Calculated properties

Y3Au3Ag3AlGa2 (space group Imm2, orthorhombic) by r2SCAN (remark: doubtful: the cell and its end members may not have kept one structure) => energy of mixing ΔE_mix (reference states: YAuAgAl and YAuAgGa, both in space group F-43m) -6.628 meV atom⁻¹
HgP2 (space group I4122, tetragonal) by PBEsol => enthalpy of formation 0.01 eV/atom
Cs2TeCl4I2 (space group I4/mmm, tetragonal) by PBEsol => hole eff. mass (directional harmonic avg.) 2.358 m_0, shear modulus (VRH average) 5.01 GPa, E_VRH 13.06 GPa, elastic tensor component C11 19.12 GPa, elastic tensor component C12 7.29 GPa, elastic tensor component C13 9.06 GPa
NaIn2I3 (space group Immm, orthorhombic), biaxially strained by -1.5% in the (010) plane by LDA (remark: without LO-TO splitting) => top zone-centre optical mode 155 cm⁻¹
BaAl2SiSe6 (space group P1, triclinic), (010) in-plane biaxial strain of +2.4%, no out-of-plane cell relaxation by PBEsol => wavenumber of the lowest-lying optical phonon at the Brillouin zone centre (negative if imaginary) 41.50 cm⁻¹
Mg6S5Te (space group Cm, monoclinic) by PBEsol => hole eff. mass (directional harmonic avg.) 0.517 m_0, shear modulus (VRH average) 16.60 GPa, E_VRH 45.04 GPa, Voigt-Reuss-Hill Poisson ratio ν_VRH 0.357, speed of sound (longitudinal, polycrystalline) 5.476 km s⁻¹
In4GaP3Sb2 (space group R3m, rhombohedral), biaxially strained by +0.8% in the (11-20) plane by r2SCAN => volume 28.5 Å3/atom
KIrSe2 (space group R-3m, rhombohedral) by GAM => wavenumber of the lowest-lying optical phonon at the Brillouin zone centre (negative if imaginary) 89.03 cm⁻¹
V2MoIr (space group Fm-3m, cubic) by r2SCAN => mean density of states in a window of roughly ±0.2 eV centred on E_F 0.995 states/eV per atom, direction-averaged Drude plasma frequency 4.680 eV, directionally averaged resistivity–mean free path product 7.983 10⁻¹⁶ Ω m²
AsPS3 (space group Pc, monoclinic) by HSE06+D3(BJ) => computed bandgap energy 2.97 eV
Co4AlIn2Ge (space group Pmmm, orthorhombic) by PBEsol => energy of mixing ΔE_mix (reference states: Co4Al3Ge and Co4In3Ge, both in space group Pmmm) 81.95 meV atom⁻¹, Voigt-Reuss-Hill Poisson ratio ν_VRH 0.305, speed of sound (longitudinal, polycrystalline) 5.405 km s⁻¹, transverse acoustic velocity v_T in polycrystalline form 2.862 km s⁻¹, θ_D from elastic constants 403.2 K
ZrAu (space group P4/nmm) by r2SCAN => in-plane ρλ product 12.21 10⁻¹⁶ Ω m², ρλ product along [001] 17.63 10⁻¹⁶ Ω m²
AlPtCu4 (space group F-43m, cubic) by EAM (force field) => volume 12.9 Å3/atom
PtPd (space group Pmmn) by r2SCAN => unit-cell edge length a 2.768 Å, b-axis lattice constant 3.926 Å, c lattice constant 5.563 Å, ρ 16.56 g cm⁻³, ⟨d_NN⟩ 2.768 Å
Al3SeS (space group P2/m) by LDA => mean density of states in a window of roughly ±0.2 eV centred on E_F 0.181 states/eV per atom
Cu2NiSiSe2Te2 (space group C2, monoclinic) by r2SCAN+rVV10 => mean density of states in a window of roughly ±0.2 eV centred on E_F 0.704 states/eV per atom
InB4PSb4 (space group I-4, tetragonal) by r2SCAN => volume 19.1 Å3/atom
Cd4SSe2Te (space group P-4m2) by WC (remark: without LO-TO splitting) => top zone-centre optical mode 256 cm⁻¹
InAuI2 (space group C2/m, monoclinic), +1% [100] uniaxial strain by r2SCAN => volume 40.3 Å3/atom
Mn4HgSTe4 (space group R3m, rhombohedral) by MACE-MPA-0 (machine-learned potential) (remark: not the ground state; without LO-TO splitting) => top zone-centre optical mode 262 cm⁻¹
KBi2NbO6 (space group C2/m, monoclinic) by r2SCAN => wavenumber of the lowest-lying optical phonon at the Brillouin zone centre (negative if imaginary) -38.03 cm⁻¹
MoRu4Co (space group R3, rhombohedral), biaxially strained by +0.8% in the (0001) plane by r2SCAN (remark: without LO-TO splitting) => top zone-centre optical mode 244 cm⁻¹
TaAu3 (space group P4/mmm, tetragonal) by HISS => mean density of states in a window of roughly ±0.2 eV centred on E_F 0.418 states/eV per atom, avg. Fermi velocity v_F 8.054 10⁵ m/s
LiBrF6 (space group R-3m, rhombohedral) by PET-MAD-S 1.6 (machine-learned potential) => enthalpy of formation -1.45 eV/atom
CdSnO3 (space group P21/m, monoclinic), [010] axis strained by -2.25%, remaining dimensions unchanged by r2SCAN+D3(BJ) => wavenumber of the lowest-lying optical phonon at the Brillouin zone centre (negative if imaginary) 56.19 cm⁻¹, average high-frequency dielectric constant 3.941, isotropically averaged refractive index n(λ → ∞) 1.985
Ta2NbSn2 (space group P4/mbm) by LDA => computed bandgap energy 0.00 eV
ZrIrZnIn (space group F-43m, cubic), [110] axis strained by +2%, remaining dimensions unchanged by AM05 => mean density of states in a window of roughly ±0.2 eV centred on E_F 0.239 states/eV per atom, avg. Fermi velocity v_F 2.702 10⁵ m/s
Ca3Al2Se6 (space group R3, rhombohedral) by TASK => electron effective mass 0.50 m_0
ZrCuSi2 (space group P4/nmm, tetragonal) by r2SCAN+rVV10 => mean density of states in a window of roughly ±0.2 eV centred on E_F 0.388 states/eV per atom
Cu2HfP2 (space group P-3m1, trigonal), at 8 GPa by r2SCAN => wavenumber of the lowest-lying optical phonon at the Brillouin zone centre (negative if imaginary) 123.8 cm⁻¹
CaAlAs (space group I4/mmm) by PET-OMAD-S (machine-learned potential) (remark: doubtful: the cell is unstable against strain in DFT) => elastic tensor component C44 34.26 GPa, Voigt-Reuss-Hill Poisson ratio ν_VRH 0.237, speed of sound (longitudinal, polycrystalline) 5.184 km s⁻¹, transverse acoustic velocity v_T in polycrystalline form 3.042 km s⁻¹, θ_D from elastic constants 365.1 K
LaCu2Ge2 (space group I4/mmm, tetragonal) by PBEsol => resistivity ρ at 300 K 14.1 μΩ-cm